* KYSe2 (space group R-3m): HSE06 V/N 29.1 Å^3/atom
* AgCu (space group Pmmn, #59): PET-OMat-S (machine-learned potential) V/N 15.0 Å^3/atom
* Cd$_2$GeSe$_4$ (space group I$\bar{4}$, #82): PBEsol V/N 26.0 Å^3/atom
* NiPd$_3$Mn$_4$ (space group P4/mmm, #123): r2SCAN V/N 14.4 Å^3/atom
* Ga$_3$CuMg$_3$Ge$_2$ (space group P$\bar{6}$2m, #189): r2SCAN V/N 17.3 Å^3/atom
* Al$_2$MgGe$_2$ (space group P$\bar{3}$m1, #164): PBEsol V/N 19.5 Å^3/atom
* InKCl$_3$ (space group R3, #146): PBEsol V/N 30.8 Å^3/atom
* Sn$_2$GeSe$_3$ (space group P3m1, #156), +0.8% biaxial strain in the (11-20) plane: MACE-MPA-0 (machine-learned potential) V/N 26.1 Å^3/atom
* Zn$_2$AuLuY$_2$ (space group P$\bar{3}$m1, #164): HSE12 V/N 22.7 Å^3/atom
* TiHfN (space group Cmmm, #65): r2SCAN V/N 13.8 Å^3/atom
* ordered Ba$_{0.5}$Sr$_{1.5}$MgAs$_2$ (space group Cm, #8), -0.75% uniaxial strain along [001]: r2SCAN V/N 29.8 Å^3/atom
* CdHg4Se3Te2 (space group Imm2), +0.8% biaxial strain in the (001) plane: PET-OMat-S (machine-learned potential) V/N 33.2 Å^3/atom